Simulation summary

crystal; space group; case; method; remark; result
Ti2N; P42/mnm; Zr on Ti's site, rich limits set by the pure elements or spontaneous vacancies, ignoring other compounds; PBEsol on r2SCAN geometries; not checked against measurements; "heat of solution of bulk zirconium at the Ti-rich limit 0.59 eV; heat of solution of bulk zirconium at the N-rich limit -1.62 eV"
Ru2Al3; I4/mmm; aluminum-site scandium, most favorable crystallographically distinct site; PBEsol on r2SCAN geometries; not checked against measurements; Sc impurity formation energy, referenced to bulk Sc and bulk Al 0.04 eV